First-principles data

HSE06 on r2SCAN geometries gives an O atom (neighbours In at 2.11 Å (which has 5 O), In at 2.13 Å (6 O), In at 2.26 Å (7 O), In at 2.31 Å (6 O); 2.81 Å from the defect) at an O vacancy (charge +1; the missing O was bonded to 3 In; nearest metals In at 2.0 Å, In at 2.1 Å, In at 2.3 Å, In at 3.3 Å and Ga at 3.6 Å) in non-crystalline In–Ga–Zn oxide with [In]:[Ga]:[Zn] = 3:1:1 (remark: not checked against measurements; a learned potential made the glass; it may ionize in a larger cell; this form is never the stable one in HSE06) an isotropic hyperfine interaction constant of the ¹⁷O nucleus of -35.6 MHz, a ¹⁷O hyperfine tensor eigenvalue closest to zero of -30.5 MHz, a principal ¹⁷O HFCC (middle in magnitude) of -30.7 MHz and a principal ¹⁷O hyperfine coupling constant of largest magnitude of -45.6 MHz. HSE06 on r2SCAN+rVV10 geometries gives polar orthorhombic (Pca21) HfO2 with Be on 6.25% of the cation sites and compensating vacancies on 3.12% of the O sites (stress-free, one quasi-random Hf30Be2O62 cell, lowest unconstrained path found for polarization reversal in 32 formula units) (remark: not checked against measurements) a transition-state energy for polarization switching, relative to the initial polar state of 40.7 meV per formula unit. r2SCAN meta-GGA predicts that cubic YSn₃ (remark: not checked against measurements) has a ballistic conductance per unit area across the (001) plane of 0.841 ×10¹⁵ S/m², a ballistic conductance per unit area across the (110) plane of 0.811 ×10¹⁵ S/m², a ballistic conductance per unit area across the (111) plane of 0.805 ×10¹⁵ S/m² and an average Sharvin conductance per unit area over all plane orientations of 0.824 ×10¹⁵ S/m². r2SCAN meta-GGA gives Ge:ZrO₂, tetragonal P42/nmc, 6.25% cation-site substitution, dopants ordered into adjacent cation planes in turn perpendicular to the polar-phase b axis (Zr₃₀Ge₂O₆₄ cell at its equilibrium lattice parameters) (remark: not checked against measurements) a one third of the trace of the optical dielectric tensor of 5.03.